{"formula": "ZnO (P63mc) with Bi on 1.39% of the Zn sites (5.9×10²⁰ cm⁻³)", "case": "periodic array of neutral dopants, at the undoped r2SCAN lattice, no spin-orbit coupling", "xc": "LAK on r2SCAN geometries", "remark": "not checked against measurements", "Ω_cell × rms electron–dopant matrix element Mkk′ for k and k′ 0.40 Å⁻¹ apart at 0.54 eV from the band edge [eV Å³]": 160}
{"formula": "ZnSe (F-43m) at a substitutional Al doping level of 6.9×10²⁰ cm⁻³ (Zn-site dopant fraction x = 3.12%)", "case": "periodic array of neutral dopants, at the undoped r2SCAN lattice, no spin-orbit coupling", "xc": "LAK on r2SCAN geometries", "remark": "not checked against measurements", "Ω_cell × rms electron–dopant matrix element Mkk′ for k and k′ 0.55 Å⁻¹ apart at 1.38 eV from the band edge [eV Å³]": 39}
{"formula": "ZnTe (F-43m) with 6.25% of the Te atoms replaced by Cl (1.1×10²¹ cm⁻³)", "case": "periodic array of neutral dopants, at the undoped r2SCAN+rVV10 lattice, no spin-orbit coupling", "xc": "r²SCAN", "remark": "not checked against measurements", "Ω_cell × rms electron–dopant matrix element Mkk′ for k and k′ 1.03 Å⁻¹ apart at 0.39 eV from the band edge [eV Å³]": 100}
{"formula": "tungsten-doped cubic SrTiO3 (space group Pm-3m), 6.25% Ti-site substitution, 1.0×10²¹ cm⁻³", "case": "periodic array of neutral dopants, at the undoped r2SCAN lattice, no spin-orbit coupling", "xc": "LAK on r2SCAN geometries", "remark": "not checked against measurements", "Ω_cell × rms electron–dopant matrix element Mkk′ for k and k′ 0.80 Å⁻¹ apart at 0.09 eV from the band edge [eV Å³]": 85}
{"formula": "Ta-substituted β-Ga2O3 (C2/m, Ta on Ga sites, Ta/(Ta+Ga) = 4.17 at.%, 1.6×10²¹ cm⁻³)", "case": "periodic array of neutral dopants, site beside 6 O, at the undoped r2SCAN lattice, site symmetry m, no spin-orbit coupling", "xc": "r²SCAN", "remark": "not checked against measurements", "Ω_cell × rms electron–dopant matrix element Mkk′ for k and k′ 0.67 Å⁻¹ apart at 1.21 eV from the band edge [eV Å³]": 20}
{"formula": "GaSb (F-43m) with 6.25% of the Sb atoms replaced by Te (1.1×10²¹ cm⁻³)", "case": "periodic array of neutral dopants, at the undoped r2SCAN+rVV10 lattice, no spin-orbit coupling", "xc": "TASK on r2SCAN geometries", "remark": "not checked against measurements", "Ω_cell × rms electron–dopant matrix element Mkk′ for k and k′ 1.03 Å⁻¹ apart at 0.17 eV from the band edge [eV Å³]": 41}
{"formula": "Si3Ge:Bi (P-4m2, [Bi] = 1.9×10²⁰ cm⁻³, 0.521% of Si sites)", "case": "ordered alloy, periodic array of neutral dopants, site beside 2 Si and 2 Ge, at the undoped r2SCAN lattice, site symmetry mm2, no spin-orbit coupling", "xc": "r²SCAN", "remark": "not checked against measurements; another form is close in energy, and other methods may prefer it", "Ω_cell × rms electron–dopant matrix element Mkk′ for k and k′ 0.40 Å⁻¹ apart at 0.20 eV from the band edge [eV Å³]": 71}
{"formula": "heavily Se-doped InN (P6₃mc) at a doping level of 4.5×10²⁰ cm⁻³ (1.39% of N replaced)", "case": "periodic array of neutral dopants, at the undoped r2SCAN lattice, no spin-orbit coupling", "xc": "LAK on r2SCAN geometries", "remark": "not checked against measurements", "Ω_cell × rms electron–dopant matrix element Mkk′ for k and k′ 0.37 Å⁻¹ apart at 0.90 eV from the band edge [eV Å³]": 33}